DFT results

At the r2SCAN+D3(BJ) level, a nanosheet of monoclinic In2TeSe (Cm) (2-layer) (remark: doubtful) shows an IP of 5.44 eV.

According to vdW-DF-cx, trigonal Cd5ZnTe6 (P3m1) has a calculated widest DOS gap near the Fermi level E_F of 0.731 eV and a calculated gap between the highest occupied and lowest unoccupied levels of 0.731 eV.

At the GGA-PBEsol level, the (10-10) surface of Pt2Al3 (P-3m1) (10.9 Å film) shows an average nearest-neighbor distance of 2.483 Å, a slab thickness between the outermost nuclei of 9.493 Å and a min. internuclear distance of 2.439 Å.

At the PBE+D3(BJ) level, hexagonal Al4B4N4AsP3 (P-6m2) shows an elastic modulus C44 of 9.00 GPa, a maximum phonon frequency at Γ (simulation cell) of 1028 cm^-1, an E_mix (ref. AlBNAs and AlBNP, both P-6m2) of -3.355 meV per atom and a ν (Hill average) of 0.252.